Calculated properties

HSE run on ZrHfGe₂O₈ in Pm, monoclinic finished: calculated minimum direct energy gap = 5.816 eV
PBE0@PBE run on Al₂LuYO₆ in P3̄m1, trigonal finished: calculated minimum direct energy gap = 6.517 eV